Computed values

Pt2S2SeTe (P1), P1 order with 58% unlike pairs
functional: DFT (LDA)
remark: doubtful: it includes the strain energy of another functional's geometry
energy measured from that of the Cm ordering with an unlike-pair fraction of 46%: -2.326 meV per atom

triclinic Mg2CuInSe4 (P1), ordered Cm structure with 54% unlike-atom pairs
functional: MACE-MPA-0 (machine-learned potential)
energy measured from that of the Cm ordering with an unlike-pair fraction of 46%: 17.98 meV per atom

triclinic PbCd2ZnSe4 (P1), ordered P1 structure with 58% unlike-atom pairs
functional: OFR2
remark: doubtful: it includes the strain energy of another functional's geometry
energy measured from that of the Cm ordering with an unlike-pair fraction of 46%: -12.31 meV per atom

triclinic ordered Hg0.4Zn0.6Se0.4S0.2Te0.4 (P1), ordered Cm structure with 54% unlike-atom pairs
functional: SevenNet-l3i5 (machine-learned potential)
energy measured from that of the Cm ordering with an unlike-pair fraction of 46%: 0.814 meV per atom